formula, symmetry, system, functional, remark, result
4H-CSi, -, "N at an interstitial site, net spin 1 μB at charge 0 and 0 μB at charge -1, in a metastable form at charge -1", DD-r2SCAN, "such barriers missed their lab check, and real ones can be far lower", classical capture barrier from the configuration-coordinate curves (electron capture at charge 0) 0.04 eV; Marcus capture barrier (electron capture at charge 0) 0.00 eV; Marcus capture barrier (hole capture at charge -1) 0.76 eV
zinc blende AsB, -, "C dopant on a B site, neutral, 1 unpaired electron", r2SCAN, "rough, as its electronic state depends on the k-points", distance from C to As (the nearest As) 2.06 Å; distance from C to As (the 2nd to 4th nearest As) 2.08 Å
the gas-phase dissociation CF3COOH⁺ → CF3CO2 + H⁺, -, parent molecule: trifluoroacetic acid, ωB97M-V//ωB97X-D3(BJ), not checked against measurements, dissociation energy at 0 K 6.91 eV
Rh(CH2CHCH2)3* + H* → Rh(CH2CHCH2)2* + CH3CHCH2* over Rh(111) at an H precoverage of 5.1 per nm², -, 1.57 nm² cell, r2SCAN+rVV10//rev-vdW-DF2, "the same calculation in rev-vdW-DF2 missed its lab check on clean surfaces' barriers; a lower path, on which other bonds change too, may exist; only an estimate, as no saddle converged; the slab's lower magnetic state isn't used", activation barrier from the separately adsorbed reactants 0.57 eV
InGaZnO4, P2/m, "Sn on Ga's site next to interstitial H, with its cations ordered, net spin 1 μB at charge +1 and 0 μB at charge 0, in a metastable form at charge 0", HSE06 + one-dimensional multiphonon theory, "one charge is never the lowest (negative U); the pair isn't bound at some charges; one vibration describes it poorly; other routes probably dominate; such values missed their lab check badly, and real capture can be far faster", direct multiphonon capture cross-section at 300 K (electron capture at charge +1) 1.1e-16 cm²; direct multiphonon capture cross-section at 150 K (electron capture at charge +1) 4.7e-20 cm²; direct multiphonon capture cross-section at 450 K (electron capture at charge +1) 1.5e-15 cm²; direct multiphonon capture coefficient at 300 K (electron capture at charge +1) 2.5e-09 cm³/s; activation energy of the capture cross-section near 300 K (electron capture at charge +1) 0.21 eV
dissociation of adsorbed NHN into adsorbed N2 and H on Ir(111), -, -, optB88-vdW//rev-vdW-DF2, not checked against measurements, reaction energy (each species adsorbed separately) -1.01 eV
crystalline SbBr3, -, "molecular crystal, space group Pnma", rev-vdW-DF2, "the crystal's bond lengths may be wrong, to judge by measurements", density 4.647 g/cm³; shortest lattice constant 4.189 Å; middle lattice constant 9.780 Å; longest lattice constant 12.611 Å; lowest optical phonon wavenumber at Γ 19 cm-1
bare W(110) slab, -, "(cyclopentadienyl)tris(dimethylamido)hafnium adsorbed on a full inhibitor layer of trichloro(propyl)silane (bound by Si(nPr)Cl3 → SiC3H7* + 3 Cl*; 1.3 per nm²), less one molecule per cell,, 1.48 nm² cell", r2SCAN+rVV10, "not checked against measurements; the inhibitors move aside, over an unknown barrier", molecular adsorption energy (negative if bound) -3.25 eV
the gas-phase reaction Ru(CO)4(py) → Ru(CO)4 + pyridine, -, py: pyridine, a collision-limit estimate on PBE0-D3(BJ), not checked against measurements, log10 of an upper bound on the high-pressure rate constant in s⁻¹ (200 °C) 6.5; log10 of an upper bound on the high-pressure rate constant in s⁻¹ (300 °C) 8.6; log10 of an upper bound on the high-pressure rate constant in s⁻¹ (400 °C) 10.0
diamond cubic Si, Fd-3m, "Al on a lattice site neighboring N on a lattice site, charge -1, spin 1/2, about Cs symmetry, nucleus: Si with 4 Si at 2.35 to 2.36 Å, 3.77 Å from the atom with the most spin", PBEsol on HSE06 geometries, the isotropic part lacks core polarization, isotropic ²⁹Si hyperfine coupling a -26.2 MHz; axial ²⁹Si hyperfine coupling b (A∥ = a + 2b) -3.16 MHz
B + Cd system (two neutral atoms in free space), -, "lowest electronic state found, relative to the separate atoms", scalar-relativistic ωB97M-V, not checked against measurements, interaction energy (0.9 Å apart) 65.45 eV; interaction energy (1 Å apart) 41.82 eV; interaction energy (1.1 Å apart) 27.44 eV; interaction energy (1.2 Å apart) 18.31 eV; interaction energy (1.3 Å apart) 12.31 eV; interaction energy (1.4 Å apart) 8.298 eV
amorphous InZnO_x (In/Zn = 1/5), -, "Zn atom (bonded to 4 O at 1.91 to 2.11 Å) (the higher in coupling of 2 such), defect-free, quenched sample 2", HSE06 on r2SCAN geometries, "such values missed their lab check; a learned potential made the glass; the sign means little, as η is near 1", quadrupole coupling C_Q of ⁶⁷Zn -20.2 MHz
interstitial nitrogen atom at the commensurate interface between tetragonal WSi2(110) and the Ta-terminated (0001) surface of WC-type TaN, -, "one solute atom per 0.71 nm², matched at 4:9 surface cells, rotated by 0.2°, TaN strained by 3.1% and 2.3%", RPBE, "the same calculation in r2SCAN missed its lab check; an idealized interface, with no sites tried inside the TaN; the conductor would break within itself first", Rice-Wang change in the work of separation per solute atom (negative if embrittling) (solute on the WSi2 fracture surface) -0.19 eV
Ru(0001) (clean surface), -, "Si atom (in H3NSi3; bonded to H and N, and to 3 Ru of the surface) of reacted trisilylamine (split into H6NSi3 (on Ru) and 3 × H (on Ru)), coverage 0.99 per nm²", r2SCAN+rVV10, other products may be lower, bond length Si-H 1.49 Å; bond length Si-N 1.82 Å; shortest bond length Si-Ru (to the surface) 2.36 Å; longest bond length Si-Ru (to the surface) 2.65 Å; height above the adsorbate-free surface's top heavy atom 1.9 Å
Ga adatom on free-standing single-layer 1H-MoS2 with a 21.8° tilt boundary of 5- and 7-fold rings containing Mo-Mo bonds, -, -, rev-vdW-DF2 on r2SCAN+rVV10 geometries, not checked against measurements; assumes that the spin changes freely; leaving the opening costs more, barrier to pass through the sheet from where it lands 0.58 eV
amorphous InZnO_x (In/Zn = 1/2), -, "Zn atom (bonded to 5 O at 1.96 to 2.21 Å), defect-free, quenched sample 1", HSE06 on r2SCAN geometries, such values missed their lab check; a learned potential made the glass, quadrupole coupling C_Q of ⁶⁷Zn 12.8 MHz
Mg + Ge system (two neutral atoms in free space), -, "lowest electronic state found, head-on collision, by centre-of-mass energy", scalar-relativistic CCSD(T), not checked against measurements, distance of closest approach (at 1000 eV) 0.4557 Å; distance of closest approach (at 3000 eV) 0.3018 Å
Pt2Al3, P-3m1, interstitial O, PBEsol, not checked against measurements, "formation energy relative to that of O's most stable site (extreme Pt-rich limit, where a native defect costs no energy) 0.14 eV; formation energy relative to that of O's most stable site (extreme Al-rich limit, where a native defect costs no energy) 2.39 eV; formation energy relative to that of O's most stable site (chemical potentials midway between their two extremes) 1.27 eV"
the gas-phase reaction TeMe → Te + Me, -, -, r2SCAN-D4//PBE0-D3(BJ), spin-orbit coupling is treated only roughly, bond dissociation enthalpy at 298 K 215.7 kJ/mol
zinc blende SeZn, F-43m, N at an interstitial site, r2SCAN with HSE06 band edges, a lower state may be missing, highest stable charge 1 e; lowest stable charge -1 e
Si3Ti5, P6_3/mcm, "Ta dopant on a Si site, rich limits set by the pure elements or spontaneous vacancies, ignoring other compounds", optB86b-vdW on r2SCAN geometries, not checked against measurements, "solution energy (Ti-rich, Ta from bulk Ta) 1.40 eV; solution energy (Si-rich, Ta from bulk Ta) 3.47 eV"
dissociative electron attachment to gas-phase SiHBrI2 yielding I⁻ and SiHBrI, -, -, ωB97M-V//ωB97X-D3(BJ), not checked against measurements, thermochemical threshold energy at 0 K 0.06 eV
H⁺ fragment ion production via e⁻ + Ir(O)H2 → Ir(O)H + H⁺ + 2e⁻ in the gas phase, -, -, PBE0-D3(BJ)//ωB97X-D3(BJ), not checked against measurements, thermochemical threshold energy at 0 K 16.49 eV
gas-phase reaction WCl5(CO) → WCl5 + CO, -, -, a collision-limit estimate on ωB97M(2)//PBE0-D3(BJ), not checked against measurements; spin-orbit coupling is treated only roughly; at the collision or kT/h limit, log10 of an upper bound on the high-pressure rate constant in s⁻¹ (200 °C) 13.0; log10 of an upper bound on the high-pressure rate constant in s⁻¹ (300 °C) 13.1; log10 of an upper bound on the high-pressure rate constant in s⁻¹ (400 °C) 13.1
Pt2Si, I4/mmm, Si vacancy, r2SCAN + dilute-defect thermodynamics with r2SCAN vibrations, this method missed its lab check on diffusion in compounds, log10 of the equilibrium concentration per lattice site at 400 °C (stoichiometric crystal) -9.3; log10 of the equilibrium concentration per lattice site at 400 °C (0.2 at.% excess Pt) -2.5; log10 of the equilibrium concentration per lattice site at 400 °C (0.2 at.% excess Si) -21.3
"vacancy-compensated Co-doped Pca2₁ ZrO2, Co on 6.25% of cation sites and vacancies on 3.12% of O sites", -, "stress-free, one quasi-random Zr30Co2O62 cell", r2SCAN+rVV10, -, mean Born effective charge of Co 2.29 e; mean Born effective charge of Zr 5.33 e; mean Born effective charge of O -2.66 e
splitting of CH2OH* into CH2* and OH* on the NbSi2(10-12) surface with silicon as the outermost layer, -, -, RPBE//rev-vdW-DF2, not checked against measurements, reaction energy (each species adsorbed separately) -1.37 eV
adlayer of CN on the Al termination of Al3Ti(110), -, 1.4 nm² cell, optB88-vdW//rev-vdW-DF2, "not checked against measurements; the surface itself rearranges; at best metastable in rev-vdW-DF2; may be far too high, as forms that rebuild the surface were set aside", "mean formation energy per adsorbate (10.0 per nm², against CH4(g), NH3(g) and H2(g)) 1.97 eV"
"ionizing electron–Mo(CO)6 collision in the gas phase that yields the Mo(CO)5 cation, a neutral CO fragment and 2 free electrons", -, -, PBE0-D3(BJ)//ωB97X-D3(BJ), not checked against measurements, thermochemical threshold energy at 0 K 10.04 eV
"layered hexagonal GaN doped with 4.17 cat% B, held flat", -, "stress-free, one quasi-random Ga46B2N48 cell", HSE06 on r2SCAN+rVV10 geometries, this method missed its lab check, calculated band gap (counting any defect levels) 2.95 eV
gas-phase dissociative ionization e⁻ + GeH3(NHMe) → GeH3⁺ + NHMe + 2 e⁻, -, -, r2SCAN-D4//ωB97X-D3(BJ), not checked against measurements, thermochemical threshold energy at 0 K 11.14 eV
gas-phase reaction NbO(NEtMe)3 → NbO(NEtMe)2 + NEtMe, -, -, r2SCAN-D4//PBE0-D3(BJ), not checked against measurements, bond dissociation enthalpy at 298 K 327.5 kJ/mol